DFT results

N$_{6}$H$_{24}$Sb$_{4}$S$_{3}$O$_{12}$F$_{12}$ in P3, no. 143 | BLYP (remark: it relaxed far from the starting structure) | E$_{f}$: -1.2 eV/atom
Mo$_{3}$K$_{2}$O$_{10}$ in C2/c, no. 15 | PBE0 | E$_{f}$: -2.0 eV/atom